Relaxed structures from a DFT study of Sc on Nb's site at the 1/2⟨111⟩ edge dislocation in Nb (Im-3m)

They can include metastable forms and reference structures, such as a clean host or a free molecule. Learned potentials proposed many of the starting structures, and made any amorphous part.

The defect in the dipole's cell (Nb413Sc), relaxed in PBEsol with the first 230 atoms held:
414
Lattice="32.6508 0 0 0.5205 27.8185 -2.6723 0 0 8.0168" pbc="T T T"
Nb 25.284 17.039 -1.354
Nb 22.582 17.095 -1.353
Nb 23.793 21.912 -1.389
Nb 20.648 22.086 -1.402
Nb 17.668 22.239 -1.383
Nb 23.89 26.363 -1.35
Nb 20.927 26.477 -1.362
Nb 17.927 26.644 -1.361
Nb 14.924 26.809 -1.356
Nb 19.906 17.304 -1.349
Nb 17.246 17.505 -1.334
Nb 26.84 26.405 -1.327
Nb 3.302 5.685 -0.053
Nb 6.39 5.885 -0.086
Nb 21.847 19.557 -0.133
Nb 19.237 19.814 -0.052
Nb 19.835 24.319 -0.05
Nb 24.354 0.816 -0.009
Nb 21.44 0.858 -0.006
Nb 27.271 0.87 -0.011
Nb 18.482 0.978 -0.004
Nb 15.481 1.141 0.003
Nb 12.477 1.31 0.004
Nb 21.5 5.403 -0.008
Nb 24.36 5.384 -0.013
Nb 27.224 5.407 -0.016
Nb 18.624 5.462 0.002
Nb 30.104 5.469 -0.021
Nb 0.351 5.561 -0.037
Nb 15.724 5.557 0.021
Nb 12.765 5.692 0.037
Nb 21.573 10.046 -0.038
Nb 24.371 10.016 -0.019
Nb 27.172 10.042 0.006
Nb 18.805 10.137 -0.041
Nb 29.946 10.129 0.016
Nb 16.091 10.279 -0.03
Nb 13.425 10.468 -0.014
Nb 24.377 14.71 -0.019
Nb 21.621 14.776 -0.034
Nb 27.14 14.761 -0.001
Nb 18.927 14.946 -0.017
Nb 16.256 15.135 0.001
Nb 24.396 19.438 -0.031
Nb 25.882 24.14 0.009
Nb 22.866 24.154 -0.032
Nb 16.822 24.494 -0.044
Nb 9.659 5.895 0.06
Nb 4.67 8.166 1.25
Nb 7.227 8.385 1.241
Nb 20.5 3.145 1.339
Nb 23.394 3.094 1.328
Nb 26.281 3.11 1.319
Nb 17.57 3.249 1.349
Nb 29.187 3.184 1.31
Nb 32.135 3.3 1.299
Nb 2.482 3.455 1.286
Nb 5.515 3.633 1.29
Nb 8.533 3.694 1.328
Nb 20.587 7.726 1.312
Nb 23.418 7.691 1.316
Nb 26.255 7.699 1.328
Nb 29.085 7.746 1.334
Nb 17.778 7.8 1.318
Nb 31.895 7.833 1.331
Nb 15.009 7.916 1.344
Nb 2.006 7.959 1.305
Nb 20.691 12.442 1.295
Nb 23.449 12.367 1.309
Nb 26.223 12.377 1.333
Nb 28.975 12.471 1.346
Nb 17.977 12.588 1.302
Nb 15.299 12.77 1.318
Nb 23.482 17.05 1.316
Nb 26.185 17.077 1.317
Nb 20.791 17.225 1.321
Nb 18.135 17.444 1.333
Nb 24.929 21.908 1.348
Nb 21.684 22.006 1.252
Nb 18.651 22.197 1.285
Nb 21.92 26.427 1.311
Nb 24.873 26.358 1.333
Nb 27.831 26.449 1.347
Nb 18.929 26.586 1.311
Nb 15.924 26.755 1.314
Nb 14.587 3.4 1.363
Nb 11.556 3.588 1.361
Nb 12.324 8.103 1.392
Nb 9.76 8.363 1.449
Nb 22.695 19.476 2.53
Nb 31.067 5.497 2.647
Nb 1.327 5.598 2.631
Nb 4.307 5.744 2.611
Nb 7.445 5.911 2.619
Nb 22.504 10.029 2.639
Nb 19.723 10.1 2.63
Nb 16.988 10.227 2.637
Nb 22.532 14.739 2.639
Nb 19.82 14.884 2.649
Nb 20.125 19.745 2.602
Nb 17.428 19.921 2.644
Nb 20.848 24.253 2.623
Nb 17.82 24.44 2.623
Nb 22.415 0.834 2.666
Nb 25.322 0.824 2.663
Nb 19.474 0.93 2.667
Nb 28.252 0.904 2.662
Nb 16.484 1.085 2.673
Nb 13.477 1.254 2.675
Nb 19.585 5.438 2.669
Nb 22.454 5.392 2.662
Nb 25.314 5.388 2.658
Nb 28.182 5.424 2.655
Nb 16.697 5.521 2.687
Nb 13.761 5.641 2.702
Nb 10.708 5.841 2.738
Nb 25.306 10.019 2.662
Nb 28.101 10.064 2.683
Nb 30.86 10.171 2.688
Nb 14.311 10.4 2.653
Nb 11.655 10.622 2.663
Nb 25.303 14.714 2.66
Nb 17.146 15.073 2.667
Nb 25.23 19.433 2.723
Nb 23.873 24.131 2.653
Nb 26.89 24.174 2.693
Nb 5.519 8.267 3.889
Nb 22.733 21.94 3.919
Nb 21.468 3.121 4.008
Nb 24.356 3.092 3.997
Nb 27.246 3.13 3.988
Nb 18.552 3.208 4.018
Nb 30.165 3.218 3.98
Nb 0.478 3.348 3.967
Nb 15.587 3.345 4.031
Nb 12.568 3.525 4.036
Nb 6.523 3.672 3.973
Nb 9.539 3.677 4.014
Nb 21.529 7.71 3.985
Nb 24.364 7.689 3.992
Nb 27.2 7.711 4.003
Nb 18.711 7.77 3.987
Nb 30.025 7.771 4.008
Nb 0.172 7.871 3.996
Nb 15.926 7.873 4.006
Nb 2.905 8.016 3.965
Nb 13.208 8.029 4.043
Nb 8.07 8.384 3.988
Nb 21.606 12.408 3.969
Nb 24.373 12.36 3.989
Nb 27.144 12.4 4.012
Nb 18.876 12.534 3.97
Nb 16.19 12.708 3.986
Nb 24.383 17.029 3.989
Nb 21.682 17.154 3.994
Nb 19.022 17.378 4
Nb 16.354 17.561 4.016
Nb 19.643 22.148 3.95
Nb 16.693 22.278 3.967
Nb 22.907 26.388 3.986
Nb 25.856 26.374 4.014
Nb 19.931 26.53 3.982
Nb 16.925 26.699 3.984
Nb 10.613 8.295 4.126
Nb 26.003 21.923 4.066
Nb 23.555 19.439 5.239
Nb 20.999 19.66 5.246
Nb 23.385 0.819 5.338
Nb 26.294 0.843 5.334
Nb 20.46 0.89 5.339
Nb 29.24 0.946 5.333
Nb 17.484 1.03 5.343
Nb 14.479 1.197 5.348
Nb 20.543 5.418 5.339
Nb 23.407 5.386 5.333
Nb 26.268 5.395 5.329
Nb 29.142 5.445 5.326
Nb 32.032 5.528 5.313
Nb 2.31 5.639 5.299
Nb 5.342 5.82 5.266
Nb 23.437 10.02 5.318
Nb 26.24 10.027 5.343
Nb 20.645 10.069 5.304
Nb 17.893 10.18 5.306
Nb 15.199 10.337 5.321
Nb 12.541 10.544 5.335
Nb 23.452 14.719 5.317
Nb 26.226 14.729 5.34
Nb 20.717 14.826 5.315
Nb 18.036 15.011 5.334
Nb 18.34 19.873 5.304
Nb 24.876 24.126 5.34
Nb 21.859 24.197 5.301
Nb 18.825 24.383 5.294
Nb 15.83 24.543 5.306
Nb 17.661 5.49 5.352
Nb 14.746 5.596 5.37
Nb 11.752 5.76 5.393
Nb 8.58 5.912 5.356
Nb 29.026 10.093 5.359
Nb 31.768 10.217 5.36
Nb 26.088 19.455 5.444
Nb 31.147 3.257 6.648
Nb 1.477 3.4 6.634
Nb 3.794 8.084 6.621
Nb 6.368 8.347 6.551
Nb 22.526 12.383 6.646
Nb 19.78 12.485 6.64
Nb 22.432 3.104 6.676
Nb 25.318 3.097 6.667
Nb 19.529 3.174 6.687
Nb 28.215 3.155 6.657
Nb 16.581 3.294 6.699
Nb 13.58 3.459 6.709
Nb 10.547 3.64 6.699
Nb 7.53 3.692 6.659
Nb 19.647 7.746 6.658
Nb 22.473 7.699 6.658
Nb 25.31 7.691 6.669
Nb 28.143 7.726 6.677
Nb 16.848 7.834 6.669
Nb 30.961 7.8 6.679
Nb 1.093 7.912 6.66
Nb 14.101 7.968 6.701
Nb 8.903 8.386 6.742
Nb 25.299 12.364 6.67
Nb 28.062 12.431 6.688
Nb 17.082 12.647 6.652
Nb 14.409 12.833 6.669
Nb 11.458 8.194 6.768
Nb 27.98 17.198 -1.355
Nb 30.639 17.412 -1.362
Nb 0.673 17.583 -1.377
Nb 3.413 17.724 -1.366
Nb 6.212 17.736 -1.389
Nb 14.759 22.343 -1.365
Nb 9.029 22.444 -1.352
Nb 11.885 22.415 -1.356
Nb 6.175 22.487 -1.377
Nb 11.957 26.947 -1.353
Nb 14.547 17.657 -1.321
Nb 9.002 17.797 -1.341
Nb 11.793 17.754 -1.323
Nb 27.05 21.976 -1.275
Nb 30.098 22.167 -1.311
Nb 33.037 22.281 -1.327
Nb 3.284 22.363 -1.331
Nb 29.822 26.55 -1.328
Nb 32.826 26.711 -1.336
Nb 3.166 26.866 -1.348
Nb 6.12 26.978 -1.346
Nb 9.037 27.009 -1.349
Nb 30.232 0.993 -0.015
Nb 0.579 1.149 -0.026
Nb 3.582 1.308 -0.033
Nb 6.558 1.438 -0.029
Nb 9.506 1.444 -0.002
Nb 32.67 10.267 0.012
Nb 2.692 10.445 0.001
Nb 5.356 10.666 -0.003
Nb 10.761 10.688 -0.009
Nb 8.06 10.79 -0.005
Nb 29.841 14.922 -0.013
Nb 32.514 15.105 -0.024
Nb 2.556 15.282 -0.033
Nb 13.567 15.303 0.015
Nb 5.292 15.4 -0.029
Nb 10.836 15.418 0.012
Nb 8.063 15.459 -0.009
Nb 29.54 19.781 0.026
Nb 32.249 19.933 -0.006
Nb 2.338 20.046 -0.026
Nb 16.511 19.963 -0.017
Sc 5.231 20.113 -0.018
Nb 8.134 20.139 -0.009
Nb 10.917 20.114 -0.003
Nb 13.718 20.06 -0.003
Nb 28.91 24.284 0.028
Nb 31.924 24.459 0.021
Nb 2.243 24.594 0.004
Nb 13.866 24.628 -0.031
Nb 5.172 24.696 -0.002
Nb 8.071 24.733 -0.01
Nb 10.959 24.712 -0.022
Nb 26.939 19.524 0.104
Nb 31.682 12.626 1.342
Nb 1.708 12.809 1.332
Nb 4.394 12.989 1.315
Nb 12.625 12.957 1.338
Nb 7.132 13.098 1.321
Nb 9.904 13.09 1.342
Nb 28.866 17.274 1.318
Nb 31.528 17.472 1.308
Nb 1.573 17.627 1.299
Nb 15.455 17.612 1.347
Nb 4.313 17.694 1.323
Nb 7.12 17.809 1.306
Nb 9.929 17.793 1.344
Nb 1.342 22.319 1.341
Nb 15.724 22.312 1.3
Nb 7.106 22.429 1.317
Nb 9.971 22.434 1.324
Nb 12.84 22.394 1.316
Nb 30.822 26.606 1.343
Nb 1.173 26.767 1.331
Nb 4.16 26.913 1.321
Nb 12.939 26.907 1.319
Nb 7.098 26.999 1.324
Nb 10.003 26.995 1.321
Nb 12.716 17.729 1.353
Nb 28.094 22.054 1.379
Nb 31.082 22.213 1.358
Nb 4.22 22.454 1.361
Nb 1.581 1.202 2.643
Nb 4.579 1.36 2.639
Nb 0.753 15.169 2.646
Nb 3.457 15.318 2.642
Nb 6.212 15.436 2.643
Nb 3.346 20.065 2.623
Nb 14.844 24.588 2.637
Nb 11.92 24.686 2.645
Nb 31.229 1.043 2.653
Nb 10.492 1.41 2.675
Nb 7.542 1.463 2.651
Nb 0.912 10.32 2.681
Nb 3.577 10.52 2.669
Nb 6.258 10.725 2.669
Nb 8.961 10.781 2.669
Nb 28.046 14.807 2.669
Nb 30.731 14.983 2.655
Nb 14.468 15.252 2.684
Nb 11.749 15.391 2.687
Nb 8.99 15.455 2.668
Nb 27.785 19.623 2.746
Nb 30.431 19.842 2.688
Nb 0.532 19.974 2.66
Nb 14.655 20.033 2.667
Nb 6.196 20.121 2.717
Nb 9.017 20.131 2.67
Nb 11.844 20.1 2.675
Nb 29.92 24.348 2.701
Nb 32.92 24.505 2.689
Nb 3.218 24.642 2.679
Nb 6.142 24.708 2.662
Nb 9.033 24.732 2.655
Nb 3.492 3.518 3.958
Nb 29.882 12.517 4.019
Nb 32.577 12.688 4.011
Nb 2.602 12.876 4
Nb 13.519 12.896 4.003
Nb 5.298 13.039 3.986
Nb 8.055 13.113 4
Nb 10.819 13.058 4.018
Nb 27.086 17.131 3.988
Nb 29.751 17.348 3.987
Nb 32.418 17.53 3.975
Nb 2.492 17.677 3.972
Nb 13.636 17.696 4.024
Nb 5.261 17.764 3.975
Nb 8.061 17.803 3.994
Nb 10.869 17.777 4.019
Nb 29.102 22.118 4.043
Nb 32.057 22.248 4.026
Nb 2.314 22.343 4.011
Nb 5.199 22.417 4
Nb 8.067 22.438 3.995
Nb 10.934 22.425 3.992
Nb 13.802 22.37 3.982
Nb 28.823 26.499 4.019
Nb 31.824 26.659 4.013
Nb 2.175 26.811 4.001
Nb 5.143 26.947 3.995
Nb 13.929 26.862 3.99
Nb 8.064 27.001 3.994
Nb 10.978 26.974 3.992
Nb 32.23 1.093 5.322
Nb 2.584 1.255 5.315
Nb 5.572 1.404 5.313
Nb 11.484 1.362 5.349
Nb 8.524 1.465 5.334
Nb 1.804 10.382 5.349
Nb 4.464 10.596 5.339
Nb 9.859 10.742 5.339
Nb 7.158 10.771 5.338
Nb 28.946 14.862 5.337
Nb 31.624 15.048 5.324
Nb 1.654 15.226 5.316
Nb 4.376 15.376 5.316
Nb 7.142 15.437 5.323
Nb 9.915 15.443 5.349
Nb 31.34 19.89 5.343
Nb 1.462 20.009 5.32
Nb 15.586 20.001 5.335
Nb 4.262 20.088 5.26
Nb 9.96 20.124 5.336
Nb 12.788 20.082 5.34
Nb 7.113 24.737 5.332
Nb 9.996 24.722 5.326
Nb 12.892 24.661 5.315
Nb 15.365 15.195 5.351
Nb 12.663 15.349 5.36
Nb 28.652 19.71 5.39
Nb 7.115 20.127 5.355
Nb 27.899 24.224 5.372
Nb 30.928 24.403 5.371
Nb 1.259 24.551 5.358
Nb 4.198 24.658 5.35
Nb 4.505 3.579 6.631
Nb 30.785 12.57 6.689
Nb 0.819 12.749 6.681
Nb 3.494 12.932 6.666
Nb 11.726 13.01 6.688
Nb 6.21 13.076 6.661
Nb 8.985 13.103 6.681

The defect in the perfect supercell (Nb215Sc), relaxed in PBEsol with the first 40 atoms held:
216
Lattice="22.6749 0 0 11.3375 20.8283 4.0084 0 0 8.0168" pbc="T T T"
Nb 14.172 0 0
Nb 15.117 0 2.672
Nb 15.117 9.257 2.672
Nb 9.448 13.886 2.672
Nb 12.282 13.886 2.672
Nb 15.117 13.886 2.672
Nb 17.951 13.886 2.672
Nb 14.172 2.314 4.008
Nb 14.172 6.943 4.008
Nb 14.172 11.571 4.008
Nb 22.675 16.2 4.008
Nb 25.509 16.2 4.008
Nb 28.344 16.2 4.008
Nb 13.227 0 5.345
Nb 13.227 9.257 5.345
Nb 10.393 13.886 5.345
Nb 13.227 13.886 5.345
Nb 16.061 13.886 5.345
Nb 18.896 13.886 5.345
Nb 24.565 18.514 5.345
Nb 27.399 18.514 5.345
Nb 12.282 11.571 6.681
Nb 15.117 11.571 6.681
Nb 20.785 16.2 6.681
Nb 23.62 16.2 6.681
Nb 26.454 16.2 6.681
Nb 29.288 16.2 6.681
Nb 14.172 9.257 8.017
Nb 11.338 13.886 8.017
Nb 14.172 13.886 8.017
Nb 17.006 13.886 8.017
Nb 25.509 18.514 8.017
Nb 13.227 11.571 9.353
Nb 16.061 11.571 9.353
Nb 21.73 16.2 9.353
Nb 24.565 16.2 9.353
Nb 27.399 16.2 9.353
Nb 30.233 16.2 9.353
Nb 23.62 18.514 10.689
Nb 26.454 18.514 10.689
Nb 17.004 -0.002 0.001
Nb 4.72 2.32 1.324
Nb 7.56 2.311 1.338
Nb 10.397 2.311 1.335
Nb 13.228 2.314 1.336
Nb 16.061 2.315 1.335
Nb 18.891 2.308 1.34
Nb 21.72 2.308 1.34
Nb 7.558 6.945 1.336
Nb 13.228 6.942 1.336
Nb 16.06 6.943 1.336
Nb 18.89 6.949 1.34
Nb 21.719 6.95 1.342
Nb 1.868 2.252 1.366
Nb 24.541 7.002 1.366
Nb 23.621 4.63 2.648
Nb 3.783 -0.002 2.667
Nb 9.45 0 2.67
Nb 12.283 -0.001 2.672
Nb 20.778 -0.001 2.675
Nb 3.802 4.627 2.735
Nb 6.624 4.629 2.672
Nb 9.452 4.628 2.676
Nb 12.284 4.628 2.67
Nb 15.117 4.628 2.673
Nb 17.946 4.629 2.677
Nb 20.779 4.629 2.68
Nb 6.62 9.26 2.669
Nb 9.45 9.258 2.671
Nb 12.283 9.258 2.671
Nb 17.947 9.261 2.673
Nb 20.778 9.259 2.676
Nb 23.612 9.275 2.677
Nb 26.455 9.26 2.668
Nb 20.786 13.886 2.672
Nb 23.619 13.887 2.672
Nb 26.456 13.888 2.674
Nb 29.291 13.887 2.673
Nb 2.835 2.305 4.01
Nb 5.671 2.312 4.002
Nb 8.513 2.312 4.007
Nb 11.343 2.313 4.006
Nb 17.002 2.313 4.01
Nb 19.831 2.312 4.012
Nb 22.674 2.313 4.013
Nb 5.67 6.945 4.004
Nb 8.513 6.946 4.006
Nb 11.342 6.944 4.007
Nb 17.001 6.944 4.011
Nb 19.831 6.946 4.011
Nb 22.673 6.947 4.016
Nb 25.509 6.952 4.007
Nb 8.505 11.573 4.008
Nb 11.339 11.572 4.009
Nb 17.005 11.572 4.009
Nb 19.839 11.574 4.008
Nb 22.675 11.571 4.009
Nb 25.508 11.578 4.008
Nb 28.342 11.569 4.009
Nb 11.336 16.198 4.008
Nb 14.171 16.195 4.008
Nb 17.008 16.198 4.01
Nb 19.841 16.2 4.009
Nb 31.178 16.199 4.007
Nb 14.172 20.816 4.007
Nb 17.011 20.826 4.011
Nb 22.678 20.826 4.009
Nb 31.172 20.824 4.011
Nb 34.008 20.825 4.009
Nb 7.565 -0.001 5.342
Nb 16.061 0 5.346
Nb 18.894 0 5.346
Nb 7.565 4.629 5.338
Nb 10.398 4.628 5.34
Nb 13.227 4.629 5.343
Nb 16.06 4.629 5.347
Nb 18.893 4.629 5.341
Nb 21.721 4.629 5.345
Nb 24.543 4.63 5.282
Nb 7.565 9.258 5.343
Nb 10.396 9.26 5.344
Nb 16.06 9.258 5.345
Nb 18.894 9.258 5.347
Nb 21.724 9.262 5.348
Nb 27.406 9.276 5.34
Nb 7.558 13.886 5.346
Nb 21.728 13.888 5.343
Nb 24.563 13.889 5.343
Nb 27.399 13.887 5.344
Nb 10.388 18.51 5.343
Nb 13.227 18.506 5.342
Nb 16.064 18.507 5.346
Nb 18.896 18.515 5.345
Nb 21.731 18.513 5.345
Nb 30.23 18.511 5.345
Nb 4.723 4.628 5.37
Nb 24.561 9.26 5.351
Nb 3.802 2.255 6.651
Nb 6.625 2.308 6.676
Nb 9.454 2.308 6.677
Nb 12.284 2.314 6.681
Nb 15.116 2.315 6.681
Nb 17.948 2.311 6.681
Nb 20.786 2.313 6.681
Nb 23.623 2.32 6.69
Nb 6.624 6.949 6.677
Nb 9.454 6.949 6.677
Nb 12.284 6.942 6.681
Nb 15.116 6.942 6.681
Nb 17.948 6.946 6.682
Nb 20.785 6.947 6.68
Nb 23.624 6.937 6.694
Nb 26.477 7.005 6.651
Nb 6.618 11.576 6.683
Nb 9.451 11.575 6.681
Nb 17.95 11.573 6.68
Nb 20.785 11.572 6.681
Nb 23.618 11.579 6.68
Nb 26.454 11.58 6.683
Nb 9.449 16.2 6.68
Nb 12.282 16.199 6.681
Nb 15.118 16.198 6.682
Nb 17.953 16.198 6.682
Nb 12.275 20.81 6.686
Nb 17.957 20.825 6.679
Nb 29.285 20.825 6.682
Sc 2.834 4.628 8.016
Nb 5.74 4.628 8.016
Nb 8.522 4.629 8.015
Nb 11.336 4.629 8.015
Nb 14.172 4.628 8.017
Nb 17.008 4.629 8.019
Nb 19.823 4.628 8.02
Nb 22.604 4.63 8.018
Nb 5.673 9.261 8.017
Nb 8.509 9.262 8.015
Nb 11.34 9.259 8.017
Nb 17.004 9.259 8.016
Nb 19.834 9.261 8.019
Nb 22.67 9.26 8.016
Nb 25.509 9.27 8.019
Nb 8.504 13.887 8.018
Nb 19.84 13.886 8.017
Nb 22.674 13.889 8.016
Nb 25.51 13.891 8.017
Nb 28.345 13.888 8.017
Nb 11.339 18.516 8.017
Nb 14.173 18.508 8.018
Nb 17.006 18.516 8.017
Nb 19.842 18.512 8.018
Nb 22.676 18.514 8.016
Nb 28.342 18.514 8.017
Nb 31.177 18.513 8.017
Nb 4.721 6.937 9.343
Nb 16.069 20.811 9.349
Nb 10.396 6.947 9.353
Nb 7.559 11.571 9.354
Nb 10.394 11.572 9.354
Nb 18.893 11.575 9.352
Nb 21.725 11.576 9.35
Nb 24.565 11.58 9.351
Nb 27.401 11.578 9.354
Nb 10.391 16.198 9.352
Nb 13.226 16.197 9.352
Nb 16.062 16.2 9.354
Nb 18.895 16.2 9.354
Nb 13.226 20.826 9.357
Nb 21.734 20.825 9.352
Nb 33.061 20.825 9.356
Nb 12.28 18.507 10.689
Nb 15.116 18.506 10.693
Nb 17.956 18.51 10.692
Nb 20.788 18.511 10.69
Nb 29.287 18.513 10.689
Nb 32.122 18.514 10.689
Nb 19.847 20.824 12.023
